The complex formed by a beryllium-for-gallium substitution and a scandium-for-gallium substitution in alpha-gallium nitride (charge -1, atom: Be with 4 N at 1.79 to 1.88 Å, part of the defect) was studied in PBEsol ΔSCF on r2SCAN geometries (remark: such values missed their lab check, which had only other elements), where its Be 1s binding energy minus that of beryllium substituting for gallium in charge state -1 equals -0.03 eV.